Computed values

formula	space group	system	method	remark	result
Hf4SSe7	Cm	+2.4% biaxial strain in the (100) plane	PBE+D3(BJ)	-	maximum first-shell Se–neighbour separation r_max 2.702 angstrom; (100) out-of-plane strain -1.012 %
Hf3P2Se2S	Amm2	at 4.5 GPa	PBE	-	maximum first-shell Se–neighbour separation r_max 2.601 angstrom; (V − V0)/V0 -4.409 %
Cd3SeTe2	Imm2	-0.75% biaxial strain in the (010) plane	r2SCAN	-	maximum first-shell Se–neighbour separation r_max 2.684 angstrom; (010) out-of-plane strain 0.720 %
NbMo2Se4 (niobium molybdenum selenide)	C2/m	+1% uniaxial strain along [001]	PBEsol	-	maximum first-shell Se–neighbour separation r_max 2.712 angstrom; average transverse strain -0.318 %
Pb2SSe	P2/m	-1% biaxial strain in the (010) plane	PBEsol	-	maximum first-shell Se–neighbour separation r_max 3.048 angstrom; (010) out-of-plane strain 0.778 %
Pt3TiSSe7	Pm	at 4 GPa	r²SCAN+D3(BJ)	-	maximum first-shell Se–neighbour separation r_max 2.695 angstrom; (V − V0)/V0 -8.968 %
ZnIn2Se4 (zinc indium selenide)	Aem2	-1.2% biaxial strain in the (001) plane	PBEsol	-	maximum first-shell Se–neighbour separation r_max 2.650 angstrom; (001) out-of-plane strain 1.225 %
MoSeTe	Pm	+1% uniaxial strain along [001]	rev-vdW-DF2	-	maximum first-shell Se–neighbour separation r_max 2.562 angstrom; average transverse strain -0.064 %
NbWMo2Se8	Imm2	+1.5% biaxial strain in the (010) plane	PBE+D3(BJ)	-	maximum first-shell Se–neighbour separation r_max 2.596 angstrom; (010) out-of-plane strain -0.600 %
Sn2Ge2SSe3	Pm	at 1 GPa	rev-vdW-DF2	-	maximum first-shell Se–neighbour separation r_max 2.811 angstrom; (V − V0)/V0 -2.943 %
molybdomenite (PbSeO3)	-	-1.6% biaxial strain in the (001) plane	rVV10	-	maximum first-shell Se–neighbour separation r_max 1.749 angstrom; (001) out-of-plane strain 1.207 %
Pb2SiSe4	P21/c	+0.75% biaxial strain in the (001) plane	PBEsol	-	maximum first-shell Se–neighbour separation r_max 2.293 angstrom; (001) out-of-plane strain -0.699 %
SnSe (tin selenide)	-	sheet, -1% biaxial strain in its plane	PBE	doubtful	maximum first-shell Se–neighbour separation r_max 3.186 angstrom
Ge2SSe	P21/m	-0.75% uniaxial strain along [010]	rev-vdW-DF2	-	maximum first-shell Se–neighbour separation r_max 2.601 angstrom; average transverse strain 0.356 %
Sn4S5SeTe2	Cm	+3% biaxial strain in the (010) plane	PBEsol	-	maximum first-shell Se–neighbour separation r_max 2.740 angstrom; (010) out-of-plane strain -1.412 %
TaWSe4 (tantalum tungsten selenide)	Pmmn	-1% uniaxial strain along [001]	PBE+D3(BJ)	-	maximum first-shell Se–neighbour separation r_max 2.586 angstrom; average transverse strain 0.181 %
monoclinic Ga2Se3	-	-0.75% biaxial strain in the (001) plane	PBEsol	-	maximum first-shell Se–neighbour separation r_max 2.468 angstrom; (001) out-of-plane strain 0.236 %
ReMoS3Se	Pmm2	-2.4% biaxial strain in the (010) plane	rev-vdW-DF2	-	maximum first-shell Se–neighbour separation r_max 2.542 angstrom; (010) out-of-plane strain 1.617 %
SnGeSSe	Pm	+2% biaxial strain in the (001) plane	rev-vdW-DF2	-	maximum first-shell Se–neighbour separation r_max 2.829 angstrom; (001) out-of-plane strain -1.204 %
NbW3Se8 (niobium tungsten selenide)	Pmm2	-3% uniaxial strain along [100]	r²SCAN+D3(BJ)	-	maximum first-shell Se–neighbour separation r_max 2.592 angstrom; average transverse strain 0.550 %
Mo4S5Se3	Pm	+0.8% biaxial strain in the (001) plane	PBE+D3(BJ)	-	maximum first-shell Se–neighbour separation r_max 2.537 angstrom; (001) out-of-plane strain -0.300 %
Cu3PSe4	Pmn21	+1% biaxial strain in the (100) plane	r2SCAN	-	maximum first-shell Se–neighbour separation r_max 2.436 angstrom; (100) out-of-plane strain -0.805 %
GaIn2Te2Se	Immm	-	r2SCAN	-	maximum first-shell Se–neighbour separation r_max 3.054 angstrom
InTlK2O2Se2	Pmm2	-	PBEsol	-	maximum first-shell Se–neighbour separation r_max 2.641 angstrom